First-principles data

At the r2SCAN meta-GGA level, Zr3Mn2Ga6 [Pmmn] shows an elastic constant (C44) of 62.2 GPa, an elastic constant (C55) of 77.5 GPa and an elastic constant (C66) of 76.0 GPa.